Calculated properties

crystal & symmetry & case & functional & total energy per atom referenced to zero strain [meV/atom] & mean in-plane normal stress in the tension-positive convention [GPa] \\
\hline
Cu6TeSe5 & P3m1, #156 & +2% biaxial strain in the (0001) plane, other dimensions held & PET-MAD-S 1.6 (machine-learned potential) & 6.798 & 2.883 \\
In2GaTe2Se & P3m1, #156 & -3% biaxial strain in the (0001) plane & PET-OMAD-S (machine-learned potential) & 10.06 & -2.053 \\